rev-vdW-DF2 run on Nb(CH3O) adsorbed on Si-terminated NbSi2(10-12) finished: net Bader charge of the adsorbate = 0.73 e, adsorption-induced work function change at a coverage of one adsorbate per 1.53 nm² = -0.57 eV, highest harmonic wavenumber of the adsorbate = 2993 cm^-1
r2SCAN+rVV10 run on adsorption system of CH3Cl on hydroxylated Al2O3(0001) (α phase), 15.3 bridging OH nm^-2, 0.73 intact molecules per nm² finished: net Bader charge of the adsorbate = 0.01 e, vacuum level shift ΔE_vac due to adsorption = 0.04 eV
rev-vdW-DF2 run on adsorbed SiICH2CHCH2 on Si-terminated NiSi2(111) finished: net Bader charge of the adsorbate = -1.01 e, adsorption-induced work function change at a coverage of one adsorbate per 1.15 nm² = -0.22 eV, highest harmonic wavenumber of the adsorbate = 2976 cm^-1
rev-vdW-DF2 run on cyclo[C(CHC)CHCHCHCH] adsorbed on Ru(0001) precovered with 2.0 CN per nm², 1.02 nm² cell finished: net Bader charge of the adsorbate = -0.74 e, work-function difference between the surface with and without the adsorbate = -0.86 eV, highest harmonic wavenumber of the adsorbate = 3099 cm^-1